DFT results

According to r2SCAN+rVV10, the reaction [C6H5S]* + Mo(CO)6 → [C6H5S]Mo(CO)5* + CO at a full inhibitor layer of benzenethiol (bound by PhSH + NH2* → C6H5S* + NH3; 3.4 per nm²) on a-Si₃N₄ with an areal density of 4.3 per nm² for NH₂ and 4.3 per nm² for NH (slab cell with a surface area of 1.16 nm²) (remark: not checked against measurements; its edge-sharing tetrahedra may be unusually reactive; one patch of a glass that a learned potential made; the separated products may be too high; the slab has a lower form) has an energy of the separated products relative to the separated reactants of 1.65 eV.

According to ωB97M-V/SMD//B3LYP-D4, the first intermediate in the aqueous cleavage of the Si-O bond of Si(OH)2F-OSiH3 (a cluster model of SiO2) by water (helped by H2PO4⁻) (3 further explicit waters, etchant at 1 mol/L, associative path; at this point: adduct) has a bond order (Wiberg) of the Si–O linkage to the departing fragment of 0.69, an IAO partial charge of the central Si of 1.92 e and an intrinsic atomic orbital (IAO) charge of the departing oxygen of -1.02 e.